{"compound": "RhAuCu₂(110) surface", "space_group": "P4/mmm", "system": "3.9 Å film", "method": "rVV10", "work function [eV]": 5.36}
{"compound": "Al₅P₂Sb₃", "space_group": "Imm2", "system": "neutral antimony antisite on the aluminum site (Sb_Al) (next to 1 P and 3 Sb), 30-atom cell, from the pure elements", "method": "SevenNet-0 (machine-learned potential)", "formation energy [eV]": 1.14}